Relaxed structures from a DFT study of interstitial O near the interface of SiO2 on the polar faces of Al0.25Ga0.75N

They can include metastable forms and reference structures, such as a clean host or a free molecule. Learned potentials proposed many of the starting structures, and made any amorphous part.

A periodic cell (Al20Ga59H6N75O74Si33), relaxed in r2SCAN:
267
Lattice="11.4786 0 0 -0.4415 11.4701 0 0.8757 -0.6175 24.9292" pbc="T T T"
N 8.542 7.159 0.496
N 4.616 11.008 0.611
N 9.445 4.139 0.683
N 6.283 4.849 0.746
N 3.365 5.621 0.733
N 0.215 6.478 0.665
N 5.472 7.893 0.719
N 1.063 3.375 0.845
N 1.879 0.379 0.899
N 10.397 1.111 0.939
N 7.25 1.869 0.88
N 10.79 9.574 0.898
N 7.791 10.298 0.867
N 4.165 2.635 0.987
Ga 2.005 7.029 1.214
Ga 11.2 4.716 1.327
Ga 8.071 5.382 1.264
Ga 10.341 7.713 1.266
Ga 4.132 9.255 1.286
Ga 6.793 0.054 1.381
Ga 3.751 0.797 1.37
Ga 9.041 2.377 1.419
Al 5.071 6.121 1.407
Ga 7.269 8.483 1.355
Al 0.609 1.65 1.478
Ga 5.939 3.135 1.525
Ga 2.82 3.913 1.474
O 2.255 8.947 1.487
Al 0.988 10.138 1.544
Al 9.484 10.844 1.47
N 10.3 7.726 3.24
N 6.781 0.089 3.326
N 3.728 0.837 3.335
N 0.631 1.667 3.342
N 11.188 4.7 3.276
N 8.056 5.441 3.251
N 5.035 6.202 3.299
N 1.996 6.956 3.279
N 7.192 8.469 3.292
N 4.19 9.225 3.306
N 9.428 10.802 3.341
N 8.991 2.404 3.361
N 5.93 3.195 3.433
N 2.832 3.975 3.392
N 1.01 10.08 3.416
Al 2.381 8.77 3.786
Ga 9.419 4.209 3.936
Al 6.344 4.965 3.947
Al 3.28 5.738 3.938
Ga 0.202 6.482 3.895
Ga 8.546 7.208 3.922
Al 5.456 7.974 3.918
Ga 1.944 0.38 3.986
Ga 10.335 1.126 3.961
Ga 7.232 1.867 3.994
Ga 4.145 2.638 3.982
Ga 1.039 3.451 3.97
Ga 10.738 9.512 3.962
Ga 7.658 10.272 3.953
Ga 4.591 11.01 3.973
N 6.346 4.969 5.84
N 3.255 5.752 5.84
N 5.438 8.015 5.822
N 2.414 8.742 5.8
N 1.949 0.371 5.908
N 10.331 1.116 5.895
N 7.208 1.838 5.929
N 4.132 2.652 5.919
N 1.004 3.454 5.901
N 9.46 4.216 5.886
N 0.195 6.454 5.873
N 8.539 7.241 5.875
N 10.758 9.512 5.89
N 7.628 10.31 5.908
N 4.611 11.016 5.931
Al 1.944 6.996 6.422
Al 6.775 0.089 6.519
Ga 3.717 0.848 6.528
Ga 0.619 1.641 6.523
Ga 8.995 2.404 6.483
Ga 5.915 3.188 6.516
Ga 2.793 3.963 6.482
Al 11.196 4.706 6.481
Ga 8.097 5.461 6.543
Ga 5.028 6.241 6.533
Ga 10.314 7.735 6.501
Ga 7.191 8.503 6.531
Al 4.143 9.249 6.457
Ga 1.073 10.027 6.461
Ga 9.431 10.79 6.498
N 1.938 6.965 8.334
N 6.772 0.113 8.413
N 8.987 2.394 8.402
N 2.816 3.924 8.417
N 11.192 4.674 8.366
N 10.287 7.771 8.444
N 4.188 9.233 8.381
N 1.076 10.1 8.441
N 9.445 10.779 8.429
N 3.683 0.893 8.477
N 0.652 1.591 8.461
N 5.875 3.233 8.47
N 8.046 5.447 8.496
N 5.072 6.247 8.525
N 7.147 8.484 8.494
Ga 2.388 8.764 8.926
Ga 10.315 1.113 9.013
Ga 7.218 1.916 9.049
Al 4.124 2.686 8.966
Ga 3.281 5.693 9.049
Ga 0.133 6.468 8.968
Ga 7.667 10.285 9.033
Ga 4.569 11.042 9.047
Al 1.961 0.373 9.072
Ga 1.04 3.402 9.073
Ga 9.427 4.173 9.051
Ga 8.527 7.242 9.134
Ga 10.791 9.543 9.097
Al 6.329 4.957 9.161
Al 5.43 8.012 9.169
N 4.087 2.742 10.8
N 10.305 1.129 10.916
N 0.163 6.495 10.894
N 2.369 8.692 10.86
N 7.7 10.296 10.948
N 1.991 0.396 11.025
N 7.261 1.924 10.997
N 0.998 3.321 11.02
N 9.439 4.111 10.963
N 3.21 5.731 11.037
N 4.535 11.029 11.038
N 6.318 4.944 11.125
N 8.546 7.247 11.073
N 10.836 9.584 11.101
Al 1.884 6.963 11.203
N 5.349 8.085 11.166
Ga 6.796 0.121 11.534
Ga 3.804 1.01 11.512
Al 0.556 1.549 11.595
Al 9.023 2.378 11.589
Ga 5.825 3.093 11.59
Ga 11.204 4.684 11.556
Ga 1.187 10.053 11.597
Ga 9.442 10.836 11.559
Ga 2.756 3.906 11.679
Ga 8.164 5.415 11.688
Ga 7.225 8.542 11.703
Al 3.947 9.34 11.665
Ga 4.973 6.226 11.827
Ga 10.341 7.748 11.768
O 5.08 1.991 13.032
O 2.641 9.746 13.104
O 11.716 0.979 13.218
H 2.81 3.821 13.199
O 6.944 -0.071 13.303
O 9.298 2.14 13.284
O 11.377 5.161 13.295
H 10.548 7.865 13.282
O 8.678 5.265 13.409
O 7.546 8.908 13.47
O 4.943 6.074 13.661
O 9.092 11.043 13.76
Si 10.292 1.092 13.988
Si 7.511 10.405 14.043
Si 10.069 5.256 14.218
Si 5.199 2.306 14.633
O 3.229 7.722 14.686
Si 2.962 9.307 14.683
O 6.36 3.46 14.768
O 4.355 10.085 14.878
Si 4.101 6.38 15.002
O 3.715 2.721 15.128
O 10.066 6.571 15.203
O 10.139 4.019 15.251
O 2.973 5.237 15.297
O 5.64 1.056 15.535
O 10.607 1.47 15.528
O 6.906 10.466 15.554
O 1.137 3.243 15.704
Si 2.677 3.737 15.836
O 1.811 9.609 15.78
Si 5.368 10.95 15.798
O 7.712 5.61 15.909
Si 11.049 2.967 16.035
Si 7.092 4.095 16.079
Si 8.903 6.689 16.302
O 5 6.6 16.375
O 8.564 8.281 16.523
O 10.806 9.734 16.576
O 8.108 3.028 16.753
Si 0.843 9.408 17.084
O 5.888 4.275 17.157
Si 9.388 9.433 17.328
O 4.863 10.642 17.287
O 2.99 3.706 17.404
O 10.602 3.086 17.601
O 8.518 10.773 17.629
Si 5.529 5.76 17.695
O 0.863 7.89 17.717
O 9.409 6.206 17.765
Si 9.043 2.986 18.09
O 1.315 10.49 18.222
O 6.853 6.279 18.528
Si 3.051 4.585 18.737
O 4.318 5.603 18.749
Si 5.319 -0.349 18.818
O 1.721 5.515 18.829
O 9.834 8.954 18.818
O 8.876 1.608 18.898
Si 8.372 5.792 18.941
Si 8.409 0.074 18.965
O 4.42 0.988 19.034
O 8.539 4.18 19.081
Si 1.251 7.047 19.073
O 6.829 0.042 19.159
O 2.534 7.853 19.624
O 4.376 9.815 19.641
Si 1.594 -0.398 19.745
O 3.251 3.447 19.864
O 2.055 1.134 19.969
Si 3.514 1.863 20.073
O 11.52 6.91 20.169
Si 9.88 9.855 20.175
O 11.098 10.909 20.191
O 8.854 6.509 20.303
O 8.562 10.771 20.264
Si 3.193 9.073 20.434
O 2.048 10.174 20.752
Si 10.165 7.133 21.027
O 10.003 8.723 21.303
O 4.308 1.843 21.483
O 3.644 8.44 21.845
O 5.75 -0.313 22.105
O 10.114 6.46 22.54
Si 5.22 1.118 22.588
O 1.436 7.303 22.974
O 6.124 8.594 23.128
O 5.422 4.231 23.178
Si 2.764 8.194 23.171
O 11.507 4.274 23.28
O 2.772 4.699 23.347
O 1.587 0.597 23.429
O 6.418 1.915 23.35
O 10.293 1.883 23.38
O 8.812 4.037 23.367
O 7.438 6.218 23.419
O 4.725 6.544 23.549
Ga 5.994 10.332 23.549
Ga 1.191 5.607 23.631
O 8.703 8.303 23.587
O 10.332 10.297 23.637
O 7.742 10.867 23.591
Ga 7.056 3.66 23.73
Si 9.001 6.727 23.686
O 4.134 0.646 23.768
Si 10.254 3.428 23.794
O 2.376 9.665 23.765
Ga 11.326 0.527 23.891
Si 4.223 4.948 23.893
Si 6.254 7.246 23.89
Si 8.858 9.83 24.026
Si 2.797 -0.208 24.064
N 3.814 7.453 24.384
H 1.989 2.759 24.75
H 8.085 1.216 24.784
H 11.671 9.055 24.806
H 5.121 2.037 24.901

A periodic cell (Al20Ga59H6N75O74Si33, charge -2), relaxed in r2SCAN:
267
Lattice="11.4786 0 0 -0.4415 11.4701 0 0.8757 -0.6175 24.9292" pbc="T T T"
N 2.211 8.669 0.059
N 4.703 11.116 0.436
N 8.514 7.167 0.505
N 9.43 4.135 0.681
N 6.255 4.875 0.743
N 3.326 5.691 0.693
N 0.154 6.433 0.662
N 5.415 7.928 0.653
Ga 3.984 9.326 0.683
N 1.915 0.377 0.815
N 7.836 10.315 0.842
N 10.414 1.109 0.945
N 7.267 1.889 0.863
N 1.068 3.377 0.851
N 10.867 9.559 0.907
N 4.154 2.638 0.956
Ga 1.94 7.023 1.158
Ga 6.819 0.063 1.332
Ga 3.771 0.757 1.337
Ga 11.189 4.692 1.329
Ga 8.055 5.383 1.258
Ga 10.341 7.726 1.258
Ga 7.216 8.514 1.321
Ga 9.057 2.372 1.42
Ga 2.829 3.95 1.426
Al 5.036 6.175 1.375
Al 1.255 10.008 1.402
Al 0.649 1.621 1.454
Ga 5.925 3.14 1.497
Al 9.557 10.825 1.47
O 2.93 9.77 2.099
N 8.081 5.432 3.248
N 2.042 7.069 3.177
N 10.321 7.719 3.236
N 6.815 0.102 3.286
N 3.753 0.869 3.316
N 0.667 1.665 3.325
N 11.228 4.718 3.28
N 5.074 6.211 3.284
N 7.237 8.463 3.271
N 9.438 10.804 3.34
N 9.029 2.413 3.362
N 5.949 3.191 3.41
N 2.855 4.024 3.361
N 0.964 10.044 3.36
Al 2.495 8.902 3.686
Ga 1.96 0.329 3.925
Ga 10.373 1.12 3.945
Ga 1.077 3.452 3.947
Ga 9.46 4.218 3.933
Al 6.37 4.95 3.927
Al 3.304 5.796 3.894
Ga 0.258 6.522 3.867
Ga 8.59 7.198 3.905
Ga 10.755 9.509 3.949
Ga 7.677 10.273 3.932
Ga 7.264 1.875 3.97
Ga 4.152 2.664 3.962
Al 5.575 7.917 3.991
N 4.326 9.214 4.007
Ga 4.634 11.079 3.962
N 6.399 4.932 5.826
N 3.29 5.772 5.813
N 1.985 0.357 5.872
N 10.377 1.112 5.889
N 7.263 1.833 5.909
N 4.162 2.667 5.908
N 1.051 3.45 5.889
N 9.515 4.215 5.887
N 0.264 6.446 5.856
N 8.615 7.219 5.865
N 5.579 7.91 5.931
N 2.394 8.737 5.866
Al 4.207 9.233 5.883
N 10.789 9.508 5.895
N 7.666 10.301 5.896
N 4.664 11.084 5.994
Al 1.995 7.012 6.443
Al 6.831 0.092 6.519
Ga 3.736 0.858 6.522
Ga 0.676 1.631 6.502
Ga 9.044 2.404 6.466
Ga 5.957 3.162 6.502
Ga 2.831 3.981 6.47
Al 11.254 4.707 6.472
Ga 8.143 5.45 6.535
Ga 5.077 6.182 6.547
Ga 10.386 7.722 6.491
Ga 7.292 8.486 6.542
Ga 1.111 10.026 6.472
Ga 9.472 10.785 6.488
N 6.868 0.12 8.407
N 9.046 2.396 8.391
N 2.865 3.933 8.417
N 11.258 4.673 8.37
N 2.009 6.964 8.36
N 10.377 7.747 8.444
N 9.506 10.775 8.431
N 3.713 0.908 8.475
N 0.717 1.583 8.451
N 5.932 3.204 8.465
N 8.105 5.432 8.501
N 5.134 6.181 8.521
N 7.277 8.47 8.487
N 1.135 10.104 8.46
N 4.279 9.225 8.891
Ga 10.38 1.121 8.984
Al 4.169 2.687 8.965
Ga 9.496 4.164 9.049
Ga 0.222 6.458 9.003
Ga 2.414 8.759 8.966
Ga 7.727 10.276 9.035
Ga 4.651 11.119 8.999
Al 2.012 0.365 9.117
Ga 7.288 1.912 9.056
Ga 1.096 3.388 9.08
Ga 3.335 5.694 9.079
Ga 8.628 7.22 9.142
Al 5.597 7.914 9.114
Ga 10.863 9.527 9.09
Al 6.391 4.916 9.166
N 4.136 2.733 10.798
N 10.359 1.139 10.891
N 0.265 6.488 10.934
Al 4.228 9.262 10.926
N 7.322 1.919 11.007
N 1.047 3.3 11.038
N 9.508 4.096 10.967
N 2.442 8.714 10.999
N 7.759 10.286 10.961
N 4.636 11.088 11.02
N 2.038 0.389 11.069
N 6.379 4.904 11.13
N 3.277 5.733 11.06
N 8.648 7.221 11.08
N 5.567 7.955 11.081
N 10.901 9.563 11.076
Al 1.976 6.987 11.32
Ga 9.526 10.824 11.417
Ga 3.855 0.992 11.545
Ga 6.865 0.119 11.572
Al 0.594 1.519 11.642
Al 9.076 2.363 11.605
Ga 5.869 3.064 11.592
Ga 11.269 4.679 11.567
Ga 2.814 3.896 11.673
Ga 8.22 5.395 11.668
Ga 7.333 8.514 11.723
Ga 5.054 6.207 11.834
Ga 10.425 7.746 11.778
Ga 1.22 10.05 11.766
O 5.047 1.951 13.035
O 11.64 0.869 13.222
H 2.839 3.819 13.193
O 6.978 -0.035 13.341
O 9.294 2.066 13.296
O 11.37 5.125 13.323
H 10.582 7.858 13.294
O 8.663 5.218 13.406
O 7.528 8.905 13.494
O 1.715 9.784 13.5
O 4.954 6.074 13.669
Si 10.246 1.008 14.057
Si 7.443 10.381 14.133
O 9.011 11.008 14.091
Si 10.047 5.234 14.22
O 3.169 7.756 14.513
Si 5.13 2.272 14.636
O 6.303 3.419 14.748
Si 2.673 9.303 14.68
O 4.031 10.212 14.699
Si 4.036 6.441 14.943
O 3.656 2.75 15.111
O 2.914 5.283 15.242
O 10.026 6.557 15.195
O 10.085 4.016 15.274
O 5.515 1.017 15.563
O 10.626 1.478 15.561
O 6.617 10.318 15.552
O 1.087 3.298 15.723
Si 5.096 10.876 15.733
Si 2.631 3.79 15.806
O 7.641 5.627 15.861
Si 7.017 4.114 16.034
Si 11.008 2.978 16.058
O 1.913 9.413 16.096
Si 8.847 6.68 16.275
O 4.894 6.662 16.356
O 8.521 8.271 16.501
O 10.817 9.633 16.587
O 8.029 3.056 16.721
O 5.801 4.322 17.092
Si 0.806 9.336 17.241
O 4.559 10.51 17.216
Si 9.37 9.413 17.292
O 2.954 3.775 17.369
O 8.51 10.773 17.521
O 10.515 3.078 17.619
Si 5.448 5.801 17.652
O 9.333 6.182 17.742
O 0.81 7.853 17.931
Si 8.942 2.98 18.066
O 1.177 10.504 18.321
O 6.785 6.296 18.486
Si 3.024 4.576 18.745
O 4.271 5.619 18.742
Si 8.301 0.025 18.843
O 8.701 1.583 18.824
O 9.777 8.969 18.805
Si 4.728 10.976 18.753
O 6.72 -0.125 18.931
O 1.682 5.464 18.939
Si 8.292 5.785 18.92
O 4.316 0.869 19.007
O 8.437 4.169 19.065
Si 1.224 6.988 19.246
O 4.287 9.717 19.694
Si 1.506 -0.407 19.843
O 3.246 3.386 19.802
O 2.498 7.747 19.872
O 2.007 1.116 20.067
Si 3.491 1.808 20.06
Si 9.783 9.86 20.17
O 8.45 10.762 20.169
O 8.773 6.492 20.286
O 11.445 6.837 20.264
O 11.003 10.911 20.294
Si 3.137 9.03 20.614
O 1.977 10.143 20.793
Si 10.068 7.11 21.049
O 9.877 8.706 21.279
O 4.38 1.857 21.402
O 5.819 -0.288 21.986
O 3.538 8.514 22.095
Si 5.267 1.12 22.523
O 10.06 6.43 22.541
O 1.298 7.33 23.023
O 6.088 8.637 23.198
O 6.509 1.848 23.288
O 5.289 3.991 23.281
O 11.466 4.255 23.254
O 2.744 4.785 23.316
O 10.236 1.866 23.391
O 8.773 4.015 23.375
O 7.454 6.22 23.375
O 4.825 6.471 23.404
Si 2.505 8.342 23.365
Ga 6.135 10.428 23.432
O 1.578 0.906 23.501
O 1.979 9.894 23.492
O 7.892 10.879 23.463
O 4.141 0.64 23.647
Ga 1.138 5.603 23.625
O 8.731 8.31 23.582
O 10.433 10.29 23.64
Ga 7.012 3.631 23.73
Si 8.984 6.731 23.708
Si 10.219 3.416 23.794
Si 4.223 5.027 23.825
Si 6.203 7.192 23.791
Ga 11.331 0.555 23.9
Si 2.737 -0.08 23.993
Si 8.947 9.831 24.007
H 8.122 1.253 24.767
H 1.971 2.735 24.755
H 11.719 9.043 24.816
H 5.086 2.042 24.868

A periodic cell (Al20Ga59H6N75O74Si33, charge +1, net moment 1 μB), relaxed in r2SCAN:
267
Lattice="11.4786 0 0 -0.4415 11.4701 0 0.8757 -0.6175 24.9292" pbc="T T T"
N 5.207 11.258 0.065
N 2.166 8.712 0.432
N 8.48 7.165 0.496
N 5.415 7.952 0.615
N 9.425 4.183 0.672
N 6.232 4.896 0.737
N 3.293 5.708 0.716
N 0.119 6.418 0.687
N 7.312 2.036 0.848
N 7.866 10.354 0.762
N 4.16 10.901 0.847
N 1.834 0.413 0.886
N 10.384 1.143 0.922
N 1.042 3.392 0.859
N 10.756 9.533 0.878
N 4.131 2.651 0.968
Ga 3.934 9.093 1.012
Ga 10.276 7.693 1.244
Ga 7.017 0.216 1.286
Ga 11.156 4.692 1.347
Ga 8.027 5.398 1.252
Ga 1.857 6.95 1.272
Ga 7.221 8.563 1.255
Al 1.035 10.048 1.278
Ga 9.081 2.444 1.413
Ga 2.797 3.966 1.423
Al 5.021 6.172 1.35
Al 9.531 10.863 1.434
Ga 3.596 0.896 1.486
Al 0.58 1.663 1.473
Ga 5.905 3.178 1.499
N 6.776 0.102 3.222
N 8.025 5.456 3.242
N 10.263 7.721 3.222
N 7.127 8.513 3.219
N 1.124 9.984 3.207
N 0.617 1.649 3.337
N 11.167 4.692 3.292
N 4.996 6.24 3.26
N 1.964 7.012 3.257
O 4.072 9.147 3.3
N 9.445 10.804 3.307
N 3.675 0.884 3.402
N 8.978 2.417 3.354
N 5.895 3.214 3.412
N 2.803 4.004 3.36
Ga 1.901 0.326 3.946
Ga 9.387 4.224 3.943
Al 6.314 4.985 3.924
Al 3.253 5.751 3.916
Ga 0.144 6.479 3.898
Ga 8.497 7.234 3.889
Al 5.44 7.966 3.889
Al 2.337 8.738 3.922
Ga 10.775 9.499 3.872
Ga 7.661 10.285 3.909
Ga 4.596 11.115 3.908
Ga 10.316 1.133 3.951
Ga 7.213 1.899 3.967
Ga 4.113 2.696 3.999
Ga 1.025 3.441 3.966
N 6.315 4.984 5.817
N 3.226 5.764 5.814
N 8.509 7.26 5.842
N 5.406 8.036 5.776
N 2.398 8.744 5.818
N 10.768 9.518 5.816
N 1.917 0.34 5.868
N 10.31 1.12 5.878
N 7.181 1.843 5.896
N 4.108 2.666 5.92
N 0.987 3.451 5.892
N 9.432 4.225 5.884
N 0.177 6.458 5.861
N 7.613 10.321 5.86
N 4.599 11.008 5.854
Al 1.919 6.983 6.443
Al 6.764 0.095 6.496
Ga 3.688 0.848 6.495
Ga 0.601 1.634 6.509
Ga 8.972 2.406 6.473
Ga 5.896 3.199 6.512
Ga 2.768 3.972 6.488
Al 11.174 4.703 6.476
Ga 8.07 5.476 6.53
Ga 5.001 6.25 6.523
Ga 10.291 7.751 6.475
Ga 7.171 8.519 6.51
Al 4.135 9.261 6.465
Ga 1.04 10.032 6.494
Ga 9.424 10.787 6.463
N 1.921 6.968 8.333
N 6.751 0.113 8.385
N 3.667 0.889 8.441
N 0.641 1.584 8.442
N 8.967 2.39 8.387
N 2.8 3.928 8.413
N 11.175 4.675 8.355
N 10.268 7.778 8.418
N 4.17 9.241 8.371
N 1.059 10.096 8.446
N 9.43 10.771 8.395
N 5.861 3.235 8.456
N 8.026 5.453 8.478
N 5.051 6.254 8.508
N 7.124 8.491 8.468
Ga 2.373 8.761 8.945
Ga 10.298 1.106 8.998
Ga 7.2 1.914 9.047
Al 4.109 2.682 8.959
Ga 9.407 4.172 9.037
Ga 0.111 6.472 8.966
Ga 7.652 10.29 9.025
Al 1.952 0.375 9.077
Ga 1.021 3.398 9.067
Ga 3.263 5.694 9.06
Ga 8.507 7.248 9.123
Ga 10.768 9.543 9.107
Ga 4.554 11.05 9.053
Al 6.313 4.959 9.154
Al 5.414 8.017 9.169
N 4.076 2.733 10.791
N 10.29 1.121 10.897
N 9.423 4.106 10.944
N 0.145 6.495 10.886
N 2.353 8.689 10.874
N 7.686 10.295 10.939
N 1.988 0.396 11.021
N 7.244 1.919 10.993
N 0.983 3.312 11.006
N 3.192 5.728 11.038
N 4.524 11.028 11.033
N 6.306 4.937 11.11
N 8.526 7.25 11.061
N 10.82 9.585 11.1
Al 1.864 6.958 11.229
N 5.333 8.083 11.157
Ga 6.786 0.116 11.548
Ga 3.802 1.013 11.549
Ga 11.187 4.676 11.541
Al 0.541 1.54 11.586
Al 9.012 2.372 11.58
Ga 5.808 3.086 11.595
Ga 1.174 10.059 11.612
Ga 9.424 10.836 11.575
Ga 2.74 3.895 11.675
Ga 8.152 5.412 11.678
Ga 7.207 8.545 11.709
Al 3.935 9.342 11.677
Ga 4.965 6.218 11.822
Ga 10.32 7.745 11.767
O 5.039 1.954 13.035
O 2.643 9.766 13.117
O 11.697 0.934 13.196
H 2.796 3.79 13.192
O 6.934 -0.057 13.317
O 9.3 2.124 13.269
O 11.388 5.14 13.278
H 10.521 7.857 13.281
O 8.691 5.252 13.387
O 7.5 8.914 13.478
O 4.968 6.016 13.644
O 9.069 11.027 13.763
Si 10.282 1.072 13.984
Si 7.478 10.406 14.073
Si 10.079 5.229 14.204
Si 5.177 2.26 14.649
O 3.242 7.685 14.583
Si 2.988 9.271 14.681
O 6.361 3.396 14.753
O 4.39 10.021 14.887
Si 4.11 6.353 14.97
O 3.705 2.714 15.141
O 10.138 3.987 15.228
O 10.089 6.54 15.189
O 2.972 5.227 15.274
O 10.613 1.446 15.517
O 5.574 1.005 15.572
O 6.886 10.47 15.593
O 1.133 3.231 15.701
Si 2.668 3.737 15.84
O 1.896 9.541 15.838
O 7.728 5.585 15.881
Si 5.332 10.903 15.866
Si 11.047 2.946 16.03
Si 7.094 4.071 16.05
O 5.007 6.605 16.339
Si 8.926 6.656 16.288
O 8.62 8.256 16.514
O 10.925 9.621 16.627
O 8.102 3.006 16.733
O 5.884 4.276 17.115
Si 0.963 9.371 17.169
Si 9.476 9.375 17.332
O 4.779 10.558 17.34
O 2.962 3.742 17.41
O 10.59 3.059 17.591
O 8.644 10.745 17.594
Si 5.551 5.766 17.657
O 9.433 6.165 17.749
O 1.074 7.905 17.901
Si 9.029 2.959 18.075
O 1.406 10.51 18.259
O 6.882 6.275 18.486
O 4.356 5.622 18.726
Si 3.11 4.581 18.76
O 9.878 8.894 18.836
Si 8.455 0.017 18.912
O 8.836 1.575 18.865
Si 8.388 5.766 18.922
Si 4.892 10.992 18.897
O 1.798 5.505 18.98
O 6.881 -0.13 19.073
O 8.53 4.153 19.069
O 4.481 0.88 19.166
Si 1.36 7.034 19.264
Si 1.652 -0.389 19.778
O 3.382 3.418 19.841
O 4.418 9.702 19.791
O 2.076 1.158 19.984
O 2.577 7.777 20.026
Si 3.558 1.838 20.116
O 11.544 6.878 20.249
Si 9.922 9.825 20.172
O 8.613 10.751 20.23
O 11.155 10.86 20.206
O 8.865 6.481 20.291
Si 3.232 9.082 20.709
O 2.109 10.24 20.83
Si 10.16 7.107 21.037
O 9.997 8.701 21.32
O 4.271 1.869 21.569
O 5.909 -0.176 21.863
O 3.599 8.65 22.25
O 10.115 6.421 22.546
Si 5.273 1.116 22.568
O 6.201 8.559 22.928
Ga 6.375 10.333 23.057
O 5.349 4.168 23.234
O 11.49 4.236 23.241
O 1.468 7.296 23.185
O 8.097 10.857 23.207
O 2.748 4.72 23.345
O 6.448 1.908 23.376
O 10.24 1.877 23.398
O 8.788 4.058 23.384
O 7.428 6.21 23.383
O 1.637 0.893 23.499
O 4.697 6.599 23.52
Si 2.613 8.348 23.514
Ga 1.159 5.554 23.648
O 8.775 8.284 23.587
O 4.235 0.469 23.713
Ga 7.019 3.689 23.713
Si 8.985 6.694 23.672
Si 6.181 7.219 23.725
O 1.97 9.831 23.739
O 10.567 10.271 23.656
Si 10.227 3.43 23.783
Si 4.206 5.068 23.836
Ga 11.365 0.575 23.858
Si 9.055 9.818 23.909
Si 2.766 -0.087 24.045
H 8.133 1.388 24.753
H 1.939 2.751 24.761
H 11.579 9.028 24.787
H 5.097 2.002 24.881
